Calculated properties

V2Mn3 (space group I4/mmm), on the lattice of V2Ru3
functional: r2SCAN
remark: doubtful
theoretical band gap: 0.00 eV

C54 titanium digermanide, ε_biax = -0.5% in the (001) plane
functional: HSE06
theoretical band gap: 0.00 eV
experiment: unstrained TiGe2 (Fddd): band gap = 0 eV (metallic, no gap)

SrPd₂GaP (space group I4mm, No. 107)
functional: r2SCAN
theoretical band gap: 0.00 eV

GaAl2PAs2 (space group Imm2)
functional: HSE06
theoretical band gap: 2.15 eV

KAgF2 (space group P63/mmc)
functional: HSE06
theoretical band gap: 3.60 eV

ordered Mo₀.₇₅W₀.₂₅ (space group Pm3̄n, No. 223)
functional: AM05
theoretical band gap: 0.00 eV

magnesium metavanadate (MgV₂O₆) (space group C2/m, No. 12), -2.4% uniaxial deformation along [100]
functional: PBE0-1/3
remark: doubtful: a label or description may not fit the structure that was computed
theoretical band gap: 5.81 eV

Ta₃B₄ (space group Immm, No. 71)
functional: vdW-DF-cx
theoretical band gap: 0.00 eV

SrCa3S4 (space group P4/mmm), -1.5% uniaxial strain along [110]
functional: HSE06
theoretical band gap: 3.38 eV

BaZnCd₃ (space group I4mm, No. 107)
functional: WC
theoretical band gap: 0.00 eV

Hf₄C₂SbP (space group P6̄m2, No. 187)
functional: WC
theoretical band gap: 0.00 eV

ordered GaP₀.₅Sb₀.₅ (space group R3m, No. 160)
functional: HSE06
theoretical band gap: 0.19 eV

LaZrCu₂Sb₂ (space group P3̄m1, No. 164), using the LaZrPd₂Sb₂ cell parameters
functional: HSE06
theoretical band gap: 0.00 eV

Nb₂Zn (space group I4/mmm, No. 139)
functional: HISS
theoretical band gap: 0.00 eV

BaY2O4 (space group Fd-3m), +2.25% biaxial strain in the (110) plane, other dimensions held
functional: HSE06
theoretical band gap: 4.65 eV

Sc2GeTe4 (space group C2/m)
functional: LDA
theoretical band gap: 0.17 eV

Mg₃HfZr₅ (space group Cm, No. 8)
functional: PBEsol
theoretical band gap: 0.00 eV

moganite (silicon dioxide), ε_biax = +1.5% in the (100) plane
functional: HSE12s
remark: doubtful
theoretical band gap: 7.91 eV
experiment: unstrained SiO2 (amorphous, fused silica): band gap = 9.0 eV (298 K)

TiSi₃C₄ (space group Pmm2, No. 25)
functional: r2SCAN
theoretical band gap: 1.59 eV

Ba₃Ca₃Bi₂SbH₃ (space group R32, No. 155)
functional: HSE03
theoretical band gap: 1.08 eV

Ba2La2O2Se3 (space group C2/m)
functional: HSE06
theoretical band gap: 2.75 eV

La3Cd2Sn2 (space group Immm)
functional: rev-vdW-DF2
theoretical band gap: 0.00 eV

Sc2PdZn (space group Immm)
functional: LDA
theoretical band gap: 0.00 eV

NaAgCdSnO₄ (space group I4̄, No. 82)
functional: PBEsol
remark: doubtful: the gap is so narrow that the bands may be crossed or inverted
theoretical band gap: 0.10 eV